Within evGW0@PBEsol, Ge2SnSiO8 (Pmmm, No. 47) (-1% uniaxial strain parallel to [001]) is found to have a calculated energy gap of 4.19 eV.
Within PBEsol, CrBi4Te7 (C2/m, No. 12) ((010) in-plane biaxial strain of -1.6%) is found to have a net magnetic moment μ of 0.33 μB per atom.
Within r2SCAN, BaGe7P12 (R-3, No. 148) ((0001) in-plane biaxial strain of +1%) is found to have an average volume per atom of 22.1 Å³ per atom.
Sr3ScPt4 (P4/mmm, No. 123) was studied in SevenNet-0 (machine-learned potential), where its formation energy from the elements equals -0.85 eV atom⁻¹.